Calculated properties

Crystal  Space group  Theory  Shortest Mg–Ag bond length [Å]  Shortest Mg–Sn bond length [Å]
SnAgMg4  C2/c  r2SCAN  2.76  2.94